First-principles data

r2SCAN predicts that BaPa2O6 in R32 has a density of 7.11 g/cm³ and a cohesive energy of 7.19 eV/atom. PBE gives NiBrCl in R3m a density of 3.80 g/cm³, an energy above competing phases of 10 meV/atom and a cohesive energy of 3.05 eV/atom. r2SCAN+rVV10 gives CuNb2S4 in P3m1 a density of 5.05 g/cm³, a cohesive energy of 5.39 eV/atom and a states at Fermi level of 0.36 per eV per atom. r2SCAN gives USi2B2 in I4/mmm a density of 8.13 g/cm³, an energy above competing phases of 483 meV/atom, a cohesive energy of 5.36 eV/atom and a states at Fermi level of 0.48 per eV per atom. PBE predicts that CuS4 in P2 has a density of 1.99 g/cm³, a cohesive energy of 3.20 eV/atom and a states at Fermi level of 0.32 per eV per atom. r2SCAN+rVV10 predicts that Cs2CrCl4 in Cmce has a density of 3.53 g/cm³, an energy above competing phases of -14 meV/atom and a cohesive energy of 3.54 eV/atom. r2SCAN gives MoN in P-6m2 a density of 9.08 g/cm³, a cohesive energy of 5.64 eV/atom and a states at Fermi level of 0.49 per eV per atom. In experiments on MoN (hexagonal), the density is 9.18 g/cm³ (theoretical density). r2SCAN gives BaMg2Bi2 in P-3m1 a density of 5.86 g/cm³, an energy above competing phases of -99 meV/atom and a cohesive energy of 2.80 eV/atom. As measured, it has a density of 5.95 g/cm³ (Al2CaSi2 type, X-ray density).